Computed values

[r2SCAN meta-GGA] N impurity in the coherent twin boundary (Σ3 [1-10](111) symmetric tilt) of FCC Ir, interstitial, 5.21 solute atoms per nm²: d_min(N-Ir) = 1.92 Å, Bader charge of the N solute = -0.92 e, segregation-induced normal expansion of the grain boundary, relative to the undecorated boundary = 0.37 Å